Computed values

tetragonal Zr₂CaBaO₆ [P4/mmm, tetragonal]
functional: PBEsol
formation enthalpy: -3.3 eV per atom

rhombohedral GaInO₃ [R-3c, rhombohedral]
functional: r²SCAN
formation enthalpy: -1.8 eV per atom

rhombohedral Ga₇PAs₅Sb [R3m, rhombohedral]
functional: PBEsol
formation enthalpy: -0.3 eV per atom

CoCu2 [Fm-3m]
functional: r²SCAN
formation enthalpy: 0.6 eV per atom

tetragonal SnTiCs₄Cl₁₂ [P4/mmm, tetragonal]
functional: PBE
formation enthalpy: -1.8 eV per atom

trigonal SiSn [P-3m1, trigonal]
functional: SCAN
remark: doubtful: it includes the strain energy of another functional's geometry
formation enthalpy: 0.2 eV per atom

tetragonal ZnHgSe₂ [P-4m2, tetragonal]
functional: r²SCAN+D3(BJ)
formation enthalpy: -0.5 eV per atom

monoclinic NiPdGe₂ [P2₁/m, monoclinic]
functional: PBE
formation enthalpy: -0.4 eV per atom

tetragonal NbTiO₄ [P-4m2, tetragonal]
functional: WC
remark: doubtful: it includes the strain energy of another functional's geometry
formation enthalpy: -2.7 eV per atom

trigonal InNiCo [P3m1, trigonal]
functional: LDA
remark: doubtful: it includes the strain energy of another functional's geometry
formation enthalpy: 0.1 eV per atom

rhombohedral GaAlY₂O₆ [R3, rhombohedral]
functional: SCAN
remark: doubtful: it includes the strain energy of another functional's geometry
formation enthalpy: -3.2 eV per atom

hexagonal Pt₈Ge₃Si [P-6m2, hexagonal]
functional: LDA
remark: doubtful: it includes the strain energy of another functional's geometry
formation enthalpy: -0.3 eV per atom

trigonal In₄GeTe₇ [P-3m1, trigonal]
functional: r²SCAN
remark: doubtful: it includes the strain energy of another functional's geometry
formation enthalpy: -0.3 eV per atom

Rb2SrBaBr6 [P21/c]
functional: r²SCAN
remark: doubtful: it includes the strain energy of another functional's geometry
formation enthalpy: -2.4 eV per atom

monoclinic Ta₂ScY₅O₁₄ [C2/m, monoclinic]
functional: PBEsol
formation enthalpy: -3.4 eV per atom

orthorhombic Bi₁₀Hf₃Mg₂Ba₃ [Amm2, orthorhombic]
functional: AM05
remark: doubtful: it includes the strain energy of another functional's geometry
formation enthalpy: -0.3 eV per atom

NaInSnO4 [Pmc21]
functional: r²SCAN
formation enthalpy: -1.9 eV per atom

orthorhombic PbSrO₂ [Pma2, orthorhombic]
functional: PBEsol
formation enthalpy: -2.0 eV per atom

PbSnSeTe, nanosheet
functional: WC
remark: doubtful: it includes the strain energy of another functional's geometry
formation enthalpy: -0.3 eV per atom

La11Ni4In9 [Cmmm]
functional: PBE
formation enthalpy: -0.5 eV per atom

cubic PtCoMo₆ [Pm-3, cubic]
functional: MACE-MPA-0 (machine-learned potential)
formation enthalpy: 0.0 eV per atom

tetragonal Ag₂Sc [I4/mmm, tetragonal]
functional: PBE
formation enthalpy: -0.3 eV per atom

monoclinic Al₃Ga₃In₂N₈ [Pm, monoclinic]
functional: PET-OMat-S (machine-learned potential)
formation enthalpy: -0.7 eV per atom

C14 Mg₂Sr
functional: PET-OMat-S (machine-learned potential)
formation enthalpy: -0.1 eV per atom
experiment: formation enthalpy -21.3 kJ/mol (Laves phase)

Na2PdMnF7 [Imma]
functional: PBE+U
formation enthalpy: -2.5 eV per atom

β-tin monoselenide [Cmcm, orthorhombic]
functional: rVV10
formation enthalpy: -0.5 eV per atom
experiment: formation enthalpy -94.5 kJ/mol (β, 298 K)

rhombohedral ZnMgNI [R3m, rhombohedral]
functional: r²SCAN
formation enthalpy: -0.4 eV per atom

tetragonal CdMgSe₂ [I-42d, tetragonal]
functional: PBEsol
formation enthalpy: -0.9 eV per atom

tetragonal InBaNaP₂ [P-4m2, tetragonal]
functional: PBEsol
formation enthalpy: -0.2 eV per atom

trigonal Ta₂Mn₂Cd₂O₉ [P-3c1, trigonal]
functional: PBE+U
formation enthalpy: -2.5 eV per atom

orthorhombic InAg₃ [Cmmm, orthorhombic]
functional: PBEsol
formation enthalpy: 0.1 eV per atom

trigonal HgCdSnSe₃ [P3m1, trigonal]
functional: LDA
formation enthalpy: -0.2 eV per atom